DFT results

[ωB97X-D3(BJ)] gas-phase ligand exchange SiH3N(CH3)2 + AlI3 → SiH3I + Al(N(CH3)2)I2: new Si–I bond length in the first product = 2.42 angstrom, BO_Mayer(Si–I) of the new bond in product 1 = 1.14, net atomic charge of Si in the first product by Hirshfeld partitioning = 0.28 e, length of the newly formed Al–N bond in the second product = 1.76 angstrom, Al-N Mayer BO (bond formed, product 2) = 1.26, Al Hirshfeld charge (product 2) = 0.43 e
[r2SCAN+rVV10] SiOCN glass (H atomic fraction 11%, model stoichiometry Si40O40N18C10H14), reaction Si-N + HCl → Si-Cl + H-N of one molecule with one Si-N bond, at one 1.72 Å bond picked as typical, with the attacked Si bonded to 2 O and 2 N, and the leaving N to 3 Si at angles of 122° and 127° to the bond, at the transition state (remark: the glass is a bond-switching model; the attacked bond doesn't fully break): wavenumber of the imaginary mode with the remaining glass immobilised = 874 cm⁻¹, d(Si–N) between the attacked and leaving atoms = 1.81 angstrom, Si–Cl distance (attacked atom to the molecule's Cl) = 2.85 angstrom, r(Cl_mol···H_transferred) = 1.64 angstrom, distance between the leaving N and the transferred H = 1.27 angstrom
[vdW-DF2] SiBr4 adsorbed on bare CoSi2(111), ending in a Si-Co-Si trilayer, coverage 0.91 per nm², intact (remark: not checked against measurements; at best metastable, as a reacted form is lower in r2SCAN+rVV10): adsorption energy (negative if bound) = -0.46 eV
[non-spin-polarized r2SCAN+rVV10//rev-vdW-DF2] reaction CH3CH2CHC* → CH3CHCHC* + H* on θ-CuAl2(001) (remark: the same calculation in rev-vdW-DF2 missed its lab check; these minima needn't be the lowest): ΔE‡_fwd relative to the local minimum adjoining the TS on the reactant side = 0.975 eV, barrier of the reverse reaction from the nearest minimum on the product side of the transition state = 0.447 eV